First-principles data

r2SCAN run on monoclinic HfO2 (#14), carbon–fluorine defect pair (C(O)–F(O)), charge state -1, at two O sites coordinated by 4 Hf at 2.14–2.25 Å and 3 Hf at 2.04–2.14 Å, respectively (remark: such values missed their lab check, which had only other elements; the frozen core may make Hf's shifts 10 to 20% too large) finished: initial-state Hf 4f core-level binding energy shift relative to the pristine crystal for an atom 1.7 Å from the defect center = -0.62 eV, initial-state Hf 4f core-level binding energy shift relative to the pristine crystal for an atom 1.8 Å from the defect center = -0.74 eV, initial-state Hf 4f core-level binding energy shift relative to the pristine crystal for an atom 2.7 Å from the defect center = -0.77 eV, initial-state Hf 4f core-level binding energy shift relative to the pristine crystal for an atom 3.1 Å from the defect center = -0.79 eV, initial-state Hf 4f core-level binding energy shift relative to the pristine crystal for an atom 3.3 Å from the defect center = -0.02 eV
r2SCAN run on HfZrO4 (#7), nitrogen–vacancy defect pair (N(O)–V(O)), polar orthorhombic, plane-by-plane Hf/Zr (001) stacking, charge q = -1, at the O position with 2 bonds to Hf (d = 2.12–2.24 Å) and 2 to Zr (d = 2.15–2.26 Å) and that with 2 bonds to Hf (d = 2.13–2.25 Å) and 2 to Zr (d = 2.13–2.26 Å) (remark: such values missed their lab check, which had only other elements; the frozen core may make Hf's shifts 10 to 20% too large) finished: initial-state Hf 4f core-level binding energy shift relative to the pristine crystal for an atom 1.7 Å from the defect center = -0.51 eV, initial-state Hf 4f core-level binding energy shift relative to the pristine crystal for an atom 1.8 Å from the defect center = -0.73 eV